First-principles data

DFT (r2SCAN) predicts that Pt5Zn in Cmmm has a spectral reflectance R(λ) at 450 nm of 67 %, a spectral reflectance R(λ) at 550 nm of 71 %, a spectral reflectance R(λ) at 633 nm of 72 % and a spectral reflectance R(λ) at 650 nm of 73 %. DFT (r2SCAN) gives HfAu8Zn2 intermetallic in C2/m a shortest Au–Zn bond length of 2.71 angstrom and a shortest Hf–Au bond length of 2.85 angstrom. DFT (r2SCAN) predicts that the calcium palladium nitride Ca3PdN in Pmma has a bare plasma frequency ωpl of 2.71 eV, an rms electron group velocity at EF of 4.72 ×10⁵ m/s, a bulk resistivity × electron mean free path of 34.1 ×10⁻¹⁶ Ω m², a minimum plasma energy ħω_p of 1.56 eV, a maximum plasma frequency of 3.23 eV and a resistivity–mean free path product along the best axis of 22.9 ×10⁻¹⁶ Ω m². r2SCAN+rVV10 gives Ho5PdBi2 intermetallic in Pnma a n(Ho 5d) per atom summed over filled states of 2.1, a mean energy of the filled holmium 5d states measured from the Fermi level of -2.04 eV, a n(Pd 4d) per atom summed over filled states of 9.1, a mean energy of the filled palladium 4d states measured from the Fermi level of -3.87 eV, a n(Bi 6s) per atom summed over filled states of 1.6 and a mean energy of the filled bismuth 6s states measured from the Fermi level of -11.57 eV.